- orthorhombic CdCl₃Tl in Pnma: r²SCAN+rVV10 rms displacement u_rms of Cl along [100] at T = 298 K 0.144 Å, rms displacement of Cl along the b axis at 298 K 0.135 Å, √⟨u_c²⟩ of Cl at 298 K 0.141 Å
- tetragonal AuF₄Sr in I4/mcm, for T = 300 K: DFT (r2SCAN) κ_lat (a axis) 3.7 W/mK, lattice thermal conductivity along the b axis 3.7 W/mK, κ_L along c 4.7 W/mK
- trigonal BaGaHSn in P3m1: r²SCAN + spin-orbit coupling (remark: The undoped crystal's own electrons and holes change the coefficient by 10 μV/K or more up to 10¹⁸ per cm³ at 600 K and up to 10¹⁹ at 900 K, and the second set's often at heavier doping and lower temperature too. Those values hang on the gap, and on giving electrons and holes the same relaxation time. r2SCAN usually makes a gap too narrow. HSE06 gives these bands a gap of 0.69 eV) intrinsic Seebeck coefficient along the a axis at room temperature -303 μV K⁻¹, intrinsic Seebeck coefficient along the a axis at 600 K -189 μV K⁻¹, intrinsic Seebeck coefficient along the a axis at 900 K -142 μV K⁻¹, thermoelectric power of the undoped crystal parallel to the c axis at room temperature -326 μV K⁻¹, thermoelectric power of the undoped crystal parallel to the c axis at 600 K -181 μV K⁻¹, thermoelectric power of the undoped crystal parallel to the c axis at 900 K -188 μV K⁻¹
- cubic N₄TaTi₃ in Pm3̄m: PBEsol + spin-orbit coupling energy below which phonons contribute half of the electrical resistivity at 77 K 21 meV
- cubic OSeZr in P2₁3: DFT (r2SCAN) upper limit of the phonon spectrum 571 1/cm, highest zone-centre LO frequency 571 1/cm, average phonon frequency 257 1/cm, θ_D (from mean phonon frequency) 493 K, largest gap in the vibrational density of states (VDOS) 109 1/cm, ZPVE 47.8 meV per atom
- rhombohedral Sc₂SiTe in R3̄m: DFT (r2SCAN) superconducting Tc (mu* = 0.10) 0.00 K, superconducting Tc (mu* = 0.16) 0.00 K
- rhombohedral H₆K₂O₆Sn in R3̄: DFT (r2SCAN) ε_s 6
- InS in R3m, at 600 K: r²SCAN+rVV10 phonon frequency below which 50% of the heat is carried for a grain size of 100 nm 58 1/cm, phonon frequency below which 90% of the heat is carried for a grain size of 100 nm 96 1/cm
- Y4Mg3In in R-3m: DFT (r2SCAN) high-energy cut-off of the phonon spectrum 28 meV
- Cu2HgSiTe2Se2 in C2: r²SCAN+rVV10 average volume per atom 25 Å³/atom
- Rb2LiPO4 in Cmc21: DFT (r2SCAN) elastic constant C11 99.9 GPa, elastic constant C12 22.1 GPa, elastic constant C13 14.2 GPa, elastic constant C22 59.1 GPa, elastic constant C23 27.0 GPa, elastic constant C33 73.9 GPa
- hexagonal Ca₁₀O₂₅V₆ in P6̄: DFT (r2SCAN) (remark: has imaginary modes) max. polar LO freq. 934 1/cm